| Compound | Space group | Case | Functional | Remark | Result | measured |
|---|---|---|---|---|---|---|
| Pb3Sn2SeTe4 | I4mm | at 1.5 GPa | DFT (r2SCAN) | - | change in volume -3.747 % | - |
| Hf5Pt3 | P-4m2 | - | DFT (r2SCAN) | - | lattice constant a 5.306 Å; lattice constant c 5.278 Å; density 16.51 g/cm³; mean distance to the nearest neighbour 2.699 Å; shortest distance from Hf to its first shell of neighbours 2.639 Å; longest distance from Hf to its first shell of neighbours 3.344 Å | - |
| La2PtAg3 | Pmm2 | - | hybrid DFT (HSE06) | - | density of states within about 0.4 eV of the Fermi level 0.564 states/eV per atom | - |
| MgAg3 | P63/mmc | on the lattice of PdAg3 | DFT-LDA | - | density of states within about 0.2 eV of the Fermi level 0.256 states/eV per atom | - |
| SrCuTeF | P4/nmm | +2.4% uniaxial strain along [100] | DFT (r2SCAN) | - | energy relative to the unstrained cell 3.121 meV/atom; uniaxial stress, positive in tension 2.002 GPa | - |
| MgSn2WO6 | R3 | - | DFT (PBEsol) | doubtful | lattice constant c 13.95 Å | - |
| LiGdPtGe2 | I-4m2 | - | DFT (r2SCAN) | - | magnetic moment 1.43 μB/atom | - |
| Cu3O | P-31m | at 3 GPa | DFT (r2SCAN) | - | density of states within about 0.2 eV of the Fermi level 0.205 states/eV per atom | - |
| Mg2CdZnS4 | P-4m2 | - | r²SCAN+D4 | doubtful | hole mass (harmonic mean over directions) 0.591 m_e | - |
| InGaAl3P5 | R3m | - | AK13 | - | electron effective mass 0.26 m_e | - |
| CeSnO4 | P4/mmm | -4.5% biaxial strain in the (001) plane | HISS | without LO-TO splitting | highest zone-center phonon 703 cm-1 | - |
| Cd2MnTe3 | P63mc | - | DFT (PBEsol) | not the ground state | calculated band gap 0.38 eV | - |
| Au2CuSbSe4 | I-42m | at 0.5 GPa | MACE-MPA-0 (machine-learned potential) | - | volume 26.2 Å³/atom | - |
| Mn3Ir | Pm-3m | - | DFT-LDA | doubtful | formation energy -0.08 eV/atom | - |
| WC2 | R-3m | on the lattice of WB2 | BEEF-vdW | - | calculated band gap 0.00 eV | - |
| Hf2Pt2AlSb | I-42d | - | PET-OMAD-S (machine-learned potential) | - | shear modulus (Hill average) 67.90 GPa; Young's modulus (Hill average) 176.2 GPa; elastic constant C11 223.9 GPa; elastic constant C12 109.1 GPa; elastic constant C13 105.3 GPa; elastic constant C33 220.4 GPa | - |
| MgIn2S4 | I-4 | - | PET-MAD-S 1.6 (machine-learned potential) | - | bulk modulus 33 GPa | - |
| CuPt-type In0.5Al0.5P | - | +1% uniaxial strain along [0001] | DFT (PBEsol) | - | energy relative to the unstrained cell 0.848 meV/atom; uniaxial stress, positive in tension 1.250 GPa | - |
| Na2MgSiTe4 | I-42m | - | DFT (PBEsol) | - | lowest optical phonon at the zone centre (negative if imaginary) 54.99 cm⁻¹ | - |
| MgNi2Al | P63/mmc | - | PBEsol+DMFT | - | largest lasting moment of a d shell in the paramagnet 0.052 μB; largest instantaneous moment of a d shell 0.916 μB; mass enhancement of the quasiparticles 1.202 | - |
| BaLaAg2Zn2 | P-3m1 | - | PET-OMAD-S (machine-learned potential) | - | volume 25.2 Å³/atom | - |
| K2CaSn2S4 | C2/m | +3.6% biaxial strain in the (100) plane | DFT (PBEsol) | doubtful | mean electronic relative permittivity 5.772; long-wavelength refractive index (mean over directions) 2.402 | - |
| Al2BiSbTe4 | P2/m | at 2 GPa | DFT (PBEsol) | - | lowest optical phonon at the zone centre (negative if imaginary) -35.82 cm⁻¹ | - |
| GaAlBSb3 | C2221 | - | DFT (PBEsol) | - | electron effective mass 0.28 m_e | - |
| Pb4SSe2Te | R3m | - | r²SCAN+SOC | - | calculated smallest direct gap 1.233 eV | - |
| full-Heusler Co2FeSn | - | - | DFT (r2SCAN) | - | volume 13.2 Å³/atom | - |
| Hf2FeCu | Fm-3m | - | AM05 | - | volume 15.5 Å³/atom | - |
| PdIn | Pm-3m | +1.5% uniaxial strain along [111] | hybrid DFT (HSE06) | - | calculated band gap 0.00 eV | unstrained PdIn (B2, Pm-3m): band gap = 0 eV (a metal, no gap) |
| Sc2SiTe | R3m | - | PET-MAD-S 1.6 (machine-learned potential) | - | elastic constant C44 48.88 GPa; Poisson's ratio (Hill average) 0.246; longitudinal speed of sound in a polycrystal 5.044 km/s; transverse speed of sound in a polycrystal 2.926 km/s; elastic Debye temperature 339.2 K | - |
| A15 Fe | Pm-3n | - | mTASK | - | density of states within about 0.2 eV of the Fermi level 0.705 states/eV per atom; spin polarisation near the Fermi level -67.39 %; largest spin moment on one atom 2.912 μB | Fe (γ (fcc), Fm-3m): ordered moment = 0.7 μB (for Fe, approximate, metastable γ-Fe at low temperature) |
| Cs2PbSeSO8 | R3m | - | evGW0@PBEsol | - | calculated band gap 6.40 eV | - |
| Sr2ZnCuO4 | Amm2 | - | PBEsol+D3(BJ) | doubtful: it includes the strain energy of another functional's geometry | formation energy -1.97 eV/atom | - |